Calculated properties

Within r2SCAN+rVV10, amorphous Hf–Al–Ta–O (22.7 at.% Hf, 7.1 at.% Al, 4.1 at.% Ta and 66.2 at.% O) (remark: a learned potential made the glass) is found to have a density of 8.328 g/cm³, a Young's modulus of 142 GPa, a mean coordination of the cations of 6.02, a mean bond length of 2.046 Å and a formation energy of -3.53 eV/atom.
amorphous Hf65Ti19La16 oxide was studied in r2SCAN+rVV10 (remark: a learned potential made the glass), where its density equals 7.883 g/cm³, its Young's modulus equals 126 GPa, its mean coordination of the cations equals 6.38, its mean bond length equals 2.150 Å and its formation energy equals -3.67 eV/atom.
amorphous GeTe₄ was studied in r2SCAN+D3 (remark: a learned potential made the glass), where its formation energy equals 0.0711 eV/atom.
Within r2SCAN with HSE06's shift, amorphous GeAsSbTe (atomic ratio Ge:As:Sb:Te = 26:20:16:38) (remark: a learned potential made the glass; this method failed a lab check: Tauc gap, between like materials) is found to have a calculated Tauc gap of 0.463 eV.
amorphous In50Zn35Ga15 oxide was studied in r2SCAN with HSE06's shift (remark: a learned potential made the glass), where its refractive index at 633 nm equals 2.110.
amorphous SbTeS (atomic ratio Sb:Te:S = 24:53.2:22.8) was studied in a learned potential, where its density equals 5.350 g/cm³, its number density equals 30.86 atoms/nm³ and its mean coordination equals 2.67.
amorphous Zr71Ta23Hf6 oxide was studied in r2SCAN+rVV10 (remark: a learned potential made the glass), where its density equals 6.379 g/cm³, its Young's modulus equals 121 GPa, its mean coordination of the cations equals 6.34, its mean bond length equals 2.098 Å and its formation energy equals -3.50 eV/atom.
Within r2SCAN, amorphous BCN (atomic ratio B:C:N = 57:5:38, 2.523 g/cm3) (remark: a learned potential made the glass) is found to have a static dielectric constant of 8.37.
Within r2SCAN with HSE06's shift, amorphous Hf36Al32La32 oxide (remark: a learned potential made the glass) is found to have a calculated Tauc gap of 5.69 eV and a refractive index at 633 nm of 1.950.
Within r2SCAN+rVV10, amorphous Sn–In–Zn–O (24.6 at.% Sn, 8.2 at.% In, 2.9 at.% Zn and 64.3 at.% O) (remark: a learned potential made the glass) is found to have a density of 6.555 g/cm³, a Young's modulus of 118 GPa, a mean coordination of the cations of 5.66, a mean bond length of 2.079 Å and a formation energy of -1.74 eV/atom.
amorphous Zr56Hf23La13Si8 oxide was studied in r2SCAN with HSE06's shift (remark: a learned potential made the glass), where its calculated Tauc gap equals 5.36 eV and its refractive index at 633 nm equals 2.090.
Within r2SCAN with HSE06's shift, amorphous Hf64Ta26Zr10 oxide (remark: a learned potential made the glass) is found to have a calculated Tauc gap of 4.79 eV and a refractive index at 633 nm of 2.132.
amorphous CoB (atomic ratio Co:B = 77:23) was studied in r2SCAN (remark: a learned potential made the glass), where its density equals 8.304 g/cm³, its mean coordination equals 12.1, its mean bond length equals 2.383 Å and its formation energy equals 0.0210 eV/atom.
amorphous Al68La32 oxide was studied in r2SCAN+rVV10 (remark: a learned potential made the glass), where its density equals 4.370 g/cm³, its Young's modulus equals 94.6 GPa, its mean coordination of the cations equals 5.14, its mean bond length equals 2.103 Å and its formation energy equals -3.39 eV/atom.
Within r2SCAN with HSE06's shift, amorphous Ti–Te–O (3.3 at.% Ti, 30 at.% Te and 66.7 at.% O) (remark: a learned potential made the glass) is found to have a calculated Tauc gap of 3.53 eV and a refractive index at 633 nm of 2.176.
Within r2SCAN+rVV10, amorphous AsTe (atomic ratio As:Te = 49:51) (remark: a learned potential made the glass) is found to have a density of 5.361 g/cm³, a Young's modulus of 19.7 GPa, a mean coordination of 2.57, a mean bond length of 2.638 Å and a formation energy of 0.122 eV/atom.
Within r2SCAN with HSE06's shift, amorphous Ti–La–O (21.7 at.% Ti, 13.9 at.% La and 64.3 at.% O) (remark: a learned potential made the glass) is found to have a calculated Tauc gap of 4.30 eV and a refractive index at 633 nm of 2.223.
amorphous GeAsSe (atomic ratio Ge:As:Se = 11:12:77) was studied in r2SCAN with HSE06's shift (remark: a learned potential made the glass; this method failed a lab check: Tauc gap, between like materials), where its calculated Tauc gap equals 1.60 eV.
Within r2SCAN+rVV10, amorphous Ti–Nb–Ta–O (15.4 at.% Ti, 11.4 at.% Nb, 4 at.% Ta and 69.2 at.% O) (remark: a learned potential made the glass) is found to have a density of 4.647 g/cm³, a Young's modulus of 95.7 GPa, a mean coordination of the cations of 5.61, a mean bond length of 1.945 Å and a formation energy of -3.07 eV/atom.
amorphous Sn–In–Si–O (13.4 at.% Sn, 11.3 at.% In, 10.6 at.% Si and 64.8 at.% O) was studied in r2SCAN with HSE06's shift (remark: a learned potential made the glass), where its calculated Tauc gap equals 2.96 eV and its refractive index at 633 nm equals 1.885.
Within r2SCAN+rVV10, amorphous Ti62Hf21Si17 oxide (remark: a learned potential made the glass) is found to have a density of 4.858 g/cm³, a Young's modulus of 123 GPa, a mean coordination of the cations of 5.46, a mean bond length of 1.940 Å and a formation energy of -3.32 eV/atom.
amorphous Zn45Si28Sn15Al12 oxide was studied in r2SCAN (remark: a learned potential made the glass), where its static dielectric constant equals 10.6.
Within r2SCAN with HSE06's shift, amorphous La–Zr–Mg–Hf–O (12.2 at.% La, 11 at.% Zr, 8 at.% Mg, 6.8 at.% Hf and 62 at.% O) (remark: a learned potential made the glass) is found to have a calculated Tauc gap of 5.26 eV and a refractive index at 633 nm of 2.042.
Within r2SCAN+rVV10, amorphous In–Hf–O (34.4 at.% In, 4.7 at.% Hf and 60.9 at.% O) (remark: a learned potential made the glass) is found to have a density of 7.226 g/cm³, a Young's modulus of 117 GPa, a mean coordination of the cations of 5.75, a mean bond length of 2.155 Å and a formation energy of -2.05 eV/atom.